First-principles data

With GLLB-SC, we obtain for monoclinic barium strontium calcium selenide (BaSr₂CaSe₄) (space group No. 10) (-3% uniaxial strain along [100]) a computed band-gap energy of 4.0 eV.
Calculations on cubic potassium barium mercury arsenide (KBaHgAs) (space group No. 216) with r2SCAN+D3(BJ) yield a mean atomic volume of 31 Å³/atom.
When La(Zn0.5Ti0.5)O3 (alloy, P21/c) is measured, the static permittivity is 34 (ceramic, at 10 GHz). With PBEsol, we obtain for rhombohedral lanthanum zinc titanium oxide (La₂ZnTiO₆) (space group No. 148) a static dielectric constant κ of 117.
With r2SCAN, we obtain for monoclinic Y-Cu-Ag-Sn compound Y₂CuAgSn (space group No. 6) (remark: doubtful: the cell and its end members may not have kept one structure) an energy relative to the composition-weighted average of Y₂Cu₂Sn and Y₂Ag₂Sn in their Cmmm forms of 13.99 meV atom⁻¹.
Calculations on tetragonal Sc-Ni-Zn compound Sc₃Ni₂Zn (space group No. 123) (+2.4% biaxial strain in the (100) plane) with r2SCAN-L yield a mean atomic volume of 17 Å³/atom.
Calculations on cubic Y-Cu-Ag compound YCu₄Ag (space group No. 216) with WC yield a heat of formation of -0.2 eV/atom.
Calculations on Mg3ZnO4 (space group P3m1) (-2% uniaxial strain along [0001]) with PBEsol0 yield a computed direct gap E_g,dir of 4.528 eV.
With optB88-vdW, we obtain for Mo4GaGe (space group P4/mmm) (remark: doubtful: it includes the strain energy of another functional's geometry) a heat of formation of 0.0 eV/atom.